Simulation summary

| Compound | Space group | System | Method | Result |
|---|---|---|---|---|
| (101̄0) MgLaZn surface | #189 | thickness t = 19.1 Å | DFT (r2SCAN) | density of states within about 0.2 eV of the Fermi level 0.915 states/eV per atom |
| LuHCl | - | O substituting for H (OH) in a sheet, substituted fraction x = 1/8 | DFT (r2SCAN) | lattice constant a 3.650 Å; height between the outermost atoms 6.021 Å; mean distance from the doped site to its 4 nearest neighbours 2.145 Å; change in area per atom 1.376 % |